Calculated properties

Substitutional indium on the aluminum site (In_Al) (site 2 of 7) in WAl₄ [Cm] (1 out of 24) was studied in DFT-HSE06, where its mean density of states in a window of roughly ±0.4 eV centred on EF equals 0.252 states/eV per atom.

ZnCdHg6Te8 [Pm] was studied in DFT-r2SCAN, where its average distance d_avg from Cd to the 4 nearest atoms equals 2.829 Å and its average distance d_avg from Zn to the 4 nearest atoms equals 2.669 Å.

Within HSE12s+SOC, the (010) surface of GaAl2P2Sb [Cm] (6.0 Å film) (remark: doubtful: it includes the strain energy of another functional's geometry) is found to have an E_surf of 0.82 J/m^2.

the MgZnTe₂ (010) surface [Pna2₁] (17.7-Å-thick slab) was studied in r2SCAN+D3(BJ)-ATM, where its VBM depth below vacuum equals 5.77 eV.

Ca₂Bi₂Se₅ [P-3m1] was studied in r2SCAN+D3(BJ), where its unit-cell edge length a equals 4.159 Å and its unit-cell edge length c equals 16.62 Å.

NiCo3Ru [Cmcm] was studied in DFT-PBEsol, where its mean density of states in a window of roughly ±0.4 eV centred on EF equals 1.391 states/eV per atom, its spin polarisation of the electronic states near the Fermi level equals -27.08 %, its max. atomic spin moment ms equals 1.488 μB and its mixing energy relative to NiRu₄ and NiCo₄ in the I4/mmm structure equals 58.01 meV atom⁻¹.

Within rMS-RPBEl, Mg₆InAl [P4/mmm] (remark: doubtful: it includes the strain energy of another functional's geometry) is found to have an E_form of -0.04 eV per atom.

Within DFT-r2SCAN, a neutral Ir vacancy in Ir3Si7 [Im-3m] (40-atom cell, Ir-rich) is found to have an E_f of 5.19 eV.